{"compound": "BeHg3S4", "space_group": "I-42m", "system": "(100) surface, 8.4 Å film", "method": "HSE06", "specific surface energy [J m-2]": 0.54}
{"compound": "Ag2SiS3", "space_group": "P21/c", "system": "Sb substituting for S (site 3 of 3), 1 in 12", "method": "DD-RSH-CAM", "theoretical ε(lowest unoccupied) − ε(highest occupied) [eV]": 1.233, "total spin moment per cell [μ_B]": 1, "max. atomic spin moment ms [μ_B]": 0.241}
{"compound": "Fe (iron)", "space_group": "Fm3̄m, no. 225", "system": "(001)-oriented surface, 3.4 Å slab", "method": "LDA", "remark": "doubtful", "magnetization M [μ_B/atom]": 2.63}
{"compound": "Mg2HgS3", "space_group": "Fdd2", "system": "(010) surface, 12.1 Å film", "method": "optB88-vdW", "VBM depth below vacuum [eV]": 6.51}
{"compound": "Sr₅Ca(101) surface", "space_group": "P4/mmm, no. 123", "system": "13.2 Å slab", "method": "GGA-PBEsol", "work function Φ [eV]": 2.56}
{"compound": "ZrCoSi", "space_group": "P4/nmm, no. 129", "method": "MACE-MPA-0 (machine-learned potential)", "volume [Å^3/atom]": 15.1}
{"compound": "SrPbSe₂", "space_group": "P4/mmm, no. 123", "system": "Pb-site Sb (Sb_Pb), 1/8 substitution", "method": "HSE06", "theoretical widest DOS gap near the Fermi level EF [eV]": 1.218, "theoretical ε(lowest unoccupied) − ε(highest occupied) [eV]": 0.000}
{"compound": "hP12-WB2", "space_group": "P63/mmc", "method": "HLE17", "density of states within about 0.4 eV of the Fermi energy [states/eV per atom]": 0.273}
{"compound": "Sc₂GeTe₄(100) surface", "space_group": "I4̄m2, no. 119", "system": "5.8 Å slab", "method": "r²SCAN", "theoretical VBM–CBM gap [eV]": 0.94}
{"compound": "ordered K₀.₅Na₀.₅SnCl₃", "space_group": "R3, no. 146", "system": "neutral vacancy on the Cl sublattice (V_Cl) (site 2 of 2), 40-atom cell, μi = μi(pure element)", "method": "GGA-PBEsol", "remark": "doubtful", "defect formation energy [eV]": 3.12}
{"compound": "Ir4CuAuZn6", "space_group": "C2/m", "method": "r²SCAN", "theoretical density [g/cc]": 14.38, "mean nearest-neighbour (NN) spacing [Å]": 2.576, "unit-cell edge length a [Å]": 8.374, "b lattice parameter [Å]": 6.216, "lattice parameter c [Å]": 6.648, "∠(a, c) of the conventional cell [°]": 108.3}
{"compound": "Pt₃Si", "space_group": "I4/mcm, no. 140", "method": "GGA-PBEsol", "volume [Å^3/atom]": 14.5}
{"compound": "ZrTaNi₄Si₄", "space_group": "Cmmm, no. 65", "method": "PET-OMat-S (machine-learned potential)", "compression modulus [GPa]": 181}
{"compound": "LiO₃ (lithium ozonide)", "space_group": "Imm2, no. 44", "system": "(010)-oriented surface, 12.4 Å slab", "method": "TASK", "work function Φ [eV]": 6.36}
{"compound": "Cd6SSe3Te2", "space_group": "Cm", "system": "neutral F interstitial, 24-atom cell", "method": "HSE06", "theoretical widest DOS gap near the Fermi level EF [eV]": 1.537, "theoretical ε(lowest unoccupied) − ε(highest occupied) [eV]": 0.000}
{"compound": "In₂Te₃ (diindium tritelluride)", "system": "In-site Sn (Sn_In) (site 1 of 2) in a sheet, 1/14 substitution", "method": "GGA-PBEsol", "remark": "doubtful: the result may have an error that comes from the set-up or the analysis", "substitution energy [eV]": 0.39}
{"compound": "Ba₃SrPt₃(112̄0) surface", "space_group": "R3̄, no. 148", "system": "9.3 Å slab", "method": "rev-vdW-DF2", "remark": "doubtful: it includes the strain energy of another functional's geometry", "specific surface energy [J m-2]": 0.65}
{"compound": "Ni3V2O8", "space_group": "Cmce", "system": "Sb substituting for Ni (site 1 of 2), 1 in 6", "method": "rMS-RPBEl", "remark": "doubtful: the moment doesn't fit the electron count, so bands are partly filled on this k-mesh", "total spin moment per cell [μ_B]": 12.17, "max. atomic spin moment ms [μ_B]": 1.595}
{"compound": "Co₃Cu₂NiAl₆", "space_group": "Pm, no. 6", "method": "r²SCAN", "remark": "doubtful", "density of states within about 0.4 eV of the Fermi energy [states/eV per atom]": 0.452}
{"compound": "ordered In₀.₅Al₀.₅As₀.₅Sb₀.₅(100) surface", "space_group": "Pmn2₁, no. 31", "system": "15.1 Å slab", "method": "SG4", "VBM depth below vacuum [eV]": 4.76}
{"compound": "BaMg₄Ge₃", "space_group": "P4/mmm, no. 123", "system": "neutral vacancy on the Ge sublattice (V_Ge) (5-fold site), 32-atom cell, μi = μi(pure element)", "method": "PET-MAD-S 1.6 (machine-learned potential)", "defect formation energy [eV]": 2.13}
{"compound": "EuSeO3Cl", "space_group": "Pnma", "system": "neutral Se-on-Cl antisite, 24-atom cell", "method": "GGA-PBEsol", "density of states within about 0.4 eV of the Fermi energy [states/eV per atom]": 1.204, "DOS spin polarization near EF [%]": 98.95, "total spin moment per cell [μ_B]": 23, "max. atomic spin moment ms [μ_B]": 6.104}
{"compound": "MnBiSe₂Br", "space_group": "Pnma, no. 62", "method": "PBEsol+DMFT", "remark": "not the ground state", "long-time d-shell moment in the paramagnet (maximum over sites) [μ_B]": 4.841, "largest equal-time local magnetic moment of any d shell [μ_B]": 4.857}
{"compound": "C15 ScIr₂", "space_group": "Fd3̄m, no. 227", "system": "neutral vacancy on the Ir sublattice (V_Ir), supercell size: 24 atoms, chemical potential limit: Ir-rich", "method": "r²SCAN", "defect formation energy [eV]": 2.06}
{"compound": "ZnGa₂Se₃Te", "space_group": "C2, no. 5", "method": "PET-OMat-S (machine-learned potential)", "compression modulus [GPa]": 35}
{"compound": "ordered GaP₀.₂₅As₀.₅Sb₀.₂₅", "space_group": "P4̄m2, no. 115", "method": "GFN1-xTB (tight binding)", "volume [Å^3/atom]": 24.8}
{"compound": "TiSi2-type RuAl₂(001) surface", "system": "11.0 Å slab", "method": "HSE06", "remark": "doubtful", "work function Φ [eV]": 4.47}
{"compound": "CsLiTiF₆", "space_group": "P312, no. 149", "method": "MS-B86bl", "remark": "doubtful: it includes the strain energy of another functional's geometry", "formation enthalpy [eV/atom]": -3.15}
{"compound": "CrAl7", "space_group": "Fm-3m", "system": "neutral Cr vacancy, 32-atom cell", "method": "revTPSS", "density of states within about 0.4 eV of the Fermi energy [states/eV per atom]": 0.446, "DOS spin polarization near EF [%]": -0.27, "total spin moment per cell [μ_B]": 8.487, "max. atomic spin moment ms [μ_B]": 2.780}
{"compound": "La₄Ag₃Sn(100) surface", "space_group": "I4/mmm, no. 139", "system": "5.4 Å slab", "method": "GGA-PBEsol", "theoretical VBM–CBM gap [eV]": 0.00}
{"compound": "Nb₃Ru₅B₂", "space_group": "P4/mbm, no. 127", "system": "neutral O interstitial defect (Oᵢ), 40-atom simulation cell", "method": "r²SCAN", "displacement d_max of the most displaced host atom [Å]": 0.435}
{"compound": "Ta₃RuSe₈", "space_group": "Cm, no. 8", "method": "HSE06", "density of states within about 0.4 eV of the Fermi energy [states/eV per atom]": 0.345}